Calculated properties

Compound	Symmetry	System	Functional	Remark	Result
a shorted capacitor of wurtzite Al0.67Sc0.33N (0001) between Pt(111) electrodes	-	8 cation planes thick, ordered alloy with zigzag chains of the rarer cation, at -1% biaxial strain, fcc Pt strained to fit the film, abrupt single-domain model	TASK on r²SCAN+rVV10 geometries	the same calculation in r2SCAN+rVV10 missed its lab check; includes any change in the interface's bonding	change in the interfacial barrier E$_{C}$ − E$_{F}$ on ferroelectric switching (P away from minus toward the electrode) -0.37 eV
the aqueous cleavage of the Y-O bond of Y(OH)2(H2O)-OSi(OH)3 (a cluster model of a silicate of Y) by HF	-	3 further explicit waters, etchant at 1 mol/L, a path on which the metal first binds the new group	PBE0-D3(BJ)/SMD//B3LYP-D4	this method missed its lab check; the metal has fewer neighbors than in many solids, so may react far more easily than its film; the metal may hold too few waters; ωB97M-V's barriers on metals are below measured ones; forms with a further bridge, which can be much lower, were left out	effective activation Gibbs energy at 25 °C (maximum rise above the lowest preceding minimum, reactants included) 37.0 kJ/mol; log10 of the Eyring rate constant per bond (s⁻¹) at 25 °C and 1 M etchant 6.3
(101) surface of α-cristobalite SiO$_{2}$ with a single-silanol density of 4.9 nm⁻²	-	surface O atom (bonded to H and Si, and to Al of the adsorbate; donating an H bond to O; 0.2 Å below the adsorbate-free surface's top heavy atom) beside the adsorbed product of the step O-AlMe2* + O3 → O-AlMe(CH2-OOOH)* (earlier: AlMe3 monomer binds at O-H and loses Me as CH4), coverage 0.61 per nm²	r²SCAN ΔSCF on r²SCAN+rVV10 geometries	its lab check passed, but had no case like this; the product may have lower forms	BE(O 1s) relative to E$_{vac}$ of the surface prior to adsorption (single-line experimental calibration) 539.82 eV; O 1s core-level shift with respect to the substrate line 1.85 eV; initial-state contribution to the substrate-referenced oxygen 1s binding-energy shift 1.64 eV; relaxation contribution to the O 1s chemical shift with respect to the substrate peak 0.21 eV
HfNBr adsorbed on Hf/N-terminated HfN(100)	-	-	optB88-vdW//rev-vdW-DF2	the same calculation in rev-vdW-DF2 missed its lab check	formation energy taking Hf(s), HBr(g), NH$_{3}$(g) and H$_{2}$(g) as the reference states -2.90 eV
a-HfO$_{2}$ on a-SiO$_{2}$	-	Si atom (bonded to 4 O at 1.63 to 1.65 Å; 0.2 Å into the amorphous HfO2 from the interface) in a stack	PBEsol ΔSCF on HSE06 geometries	atoms' shifts narrowly missed their lab check; one small model of the interface; the frozen core made Si's shifts 12% too large in test molecules; includes this model's interface dipole	core-level shift (CLS) of Si 2p from its mean binding energy at interior sites of the amorphous SiO$_{2}$ -0.30 eV; initial-state ΔBE(Si 2p) vs. mean line in the a-SiO$_{2}$ interior 0.14 eV; final-state part of the Si 2p CLS (vs. a-SiO$_{2}$ interior mean) -0.44 eV
an isolated pair of neutral Ne and Sn atoms	-	lowest electronic state found, relative to the separate atoms	scalar-relativistic CCSD(T)	not checked against measurements	E$_{int}$ at R = 0.5 Å 989.6 eV; E$_{int}$ at R = 0.6 Å 560.1 eV; E$_{int}$ at R = 0.7 Å 338.0 eV; E$_{int}$ at R = 0.8 Å 215.8 eV; E$_{int}$ at R = 0.9 Å 141.3 eV; E$_{int}$ at R = 1 Å 89.20 eV
Ni at the Σ3 STGB (boundary plane (111), tilt axis [1$\bar{1}$0]) in bcc W	-	interstitial, 1.44 solute atoms per nm²	PBEsol + spin-orbit coupling + Landauer transport	the same calculation in r2SCAN missed its lab check on pure metals' clean boundaries; may not be converged	RA_doped − RA_clean -0.18 fΩ m²; resistance-area product 1.26 fΩ m²; mean electron reflectivity 50.0 %; area-normalized Landauer conductance 0.3957 ×10¹⁵ S/m²
SiMe3(NMe2) adsorbed on bare cubic TaN(100), distorted	-	coverage 0.65 per nm², intact	r²SCAN+rVV10	the thin slab distorts; the surface is metastable, as it has a lower form; at best metastable, as a reacted form is lower in r2SCAN+rVV10	net Bader charge of the adsorbate -0.03 e; change in work function on adsorption (ΔΦ) -0.86 eV
a-Al$_{2}$O$_{3}$ with an OH site density of 7.2 sites/nm²	-	tetraisopropoxohafnium adsorbed, 2.22 nm² cell	transition-state theory on rev-vdW-DF2//r²SCAN+rVV10	not checked against measurements; includes a surface proton's move; one patch of a glass that a learned potential made; the slab has a lower form	k$_{B}$ T² d ln k$_{des}$/dT for molecular desorption at 250 °C 2.20 eV; log10 of the rate coefficient for molecular desorption in s⁻¹ at 150 °C -3.4; log10 of the rate coefficient for molecular desorption in s⁻¹ at 250 °C 1.6; log10 of the rate coefficient for molecular desorption in s⁻¹ at 350 °C 5.0; log10 of the rate coefficient for molecular desorption in s⁻¹ at 450 °C 7.4
the gas-phase ion-pair formation e⁻ + SiH(SiH3)2 → SiH3SiH⁻ + SiH3⁺ + e⁻	-	-	B2GP-PLYP-D3(BJ)//ωB97X-D3(BJ)	not checked against measurements	thermochemical threshold E$_{th}$(0 K) 9.07 eV
MoP	P-6m2	free-standing 1.56 nm diameter [0001] nanowire, 42 atoms per repeat, as Mo21P21, 300 K, current along the wire	r2SCAN	not checked against measurements; magnetic here, unlike the bulk, perhaps spuriously; functionals differ widely on its moments; its moments gain little, and may vanish with more k-points; the k-mesh may miscount a channel	ballistic conductance at -0.2 eV relative to the Fermi level 14.2 G₀; ballistic conductance at -0.1 eV relative to the Fermi level 12.6 G₀; ballistic conductance at +0.1 eV relative to the Fermi level 10.7 G₀; ballistic conductance at +0.2 eV relative to the Fermi level 11.2 G₀
clean RuAl(110) slab	-	Zr atom (bonded to 4 Cl, and to Ru of the surface) of intact adsorbed ZrCl4, coverage 1.00 per nm²	PBEsol ΔSCF on r²SCAN+rVV10 geometries	not checked against measurements; less sure for a transition metal in a compound	zirconium 3d5/2 core-electron binding energy shift (ΔCEBE) from Zr bonded to 4 Cl in gaseous ZrCl$_{4}$, after addition of the work function of the surface without adsorbate -4.12 eV
the product complex of the gas-phase reaction Si(CH3)3(NHSi(CH3)3) + Si(OH)(OSiH3)3 → Si(CH3)3(OSi(OSiH3)3) + Si(CH3)3(NH2)	-	singlet; second reactant: a molecular model of a lone silanol; surface modeled: silica	ωB97M-V//ωB97X-D3(BJ)	not checked against measurements	H − H(separated reactants) at 298 K -90.9 kJ/mol
bare Cu(111)	-	H2O adsorbed on a full inhibitor layer of pyrrole (bound by pyrrole → C4H4N* + ½ H2; 4.0 per nm²), 1.48 nm² cell	r²SCAN+rVV10	includes a rearrangement of the surface	change in the cell's dipole moment on adsorption (positive if its positive end points outward) 0.15 e Å; change in work function upon adsorption -0.18 eV; zero-point vibrational energy correction to E$_{ads}$ 0.10 eV; entropy change upon adsorption within the harmonic approximation, T = 250 °C, p = 1 bar -155 J/(mol K)
Ce-doped tetragonal Hf$_{0.5}$Zr$_{0.5}$O$_{2}$ (P42/nmc) with 37.5% of the cation sites substituted	-	stress-free, one quasi-random Ce12Hf10Zr10O64 cell	LDA	not checked against measurements; the tetragonal cell is distorted, and is tetragonal only on average	average high-frequency dielectric constant ε$_{∞}$ 6.39
an extra Cu atom in amorphous Ta2O5	-	charge +1, Fermi level at mid-gap, mean over cells' lowest sites	r2SCAN	not checked against measurements; a learned potential made the glass	solution energy relative to bulk Cu 0.11 eV; insertion energy relative to an isolated Cu atom -3.79 eV